DFT results

conversion of adsorbed CHCCH and adsorbed oxygen into adsorbed CHCC and adsorbed OH on Mo(111) / optB88-vdW//rev-vdW-DF2 (remark: not checked against measurements) / surface reaction energy ΔE, each adsorbate in its own cell: 0.38 eV
Ga in place of one Si atom 3.0 Å below the Co/Si-terminated CoSi(100) surface / r2SCAN+rVV10 on rescaled rev-vdW-DF2 geometries (remark: the same calculation in rev-vdW-DF2 missed its lab check on pure metals; the slab may have a lower magnetic state; the clean slab may be magnetic) / energy change on replacing one silicon atom with gallium drawn from gaseous GaH3 less 3/2 H2, the removed atom going to solid silicon: -0.77 eV